First-principles data

Calculations on substitutional Au on the Al site (AuAl) in wurtzite AlN (P63mc) (charge -1, spin 1/2, about C3v symmetry, nucleus: N with 3 Al at 1.81 to 1.84 Å and 1 Au at 2.20 Å, 2.2 Å from the atom with the most spin, mean of 3 alike) with r²SCAN on HSE06 geometries (remark: in a test radical the isotropic part was over 25% off the all-electron value) yield a ¹⁴N Fermi contact hyperfine constant of 3.99 MHz and an axial part b of the ¹⁴N hyperfine interaction (A∥ = a_iso + 2b) of 3.37 MHz.